Calculated properties

## Ti [R-3m], (11-20) surface, 4.3 Å film
r2SCAN results
workfunction: 3.31 eV
measured: Ti (hcp, P63/mmc): work function 4.33 eV

## laitakarite (Bi4Se3), substitutional Sc impurity at the Bi site (6-fold site), 1 in every 16 substituted
r2SCAN+D3(BJ) results
calculated E_LUMO − E_HOMO: 0.024 eV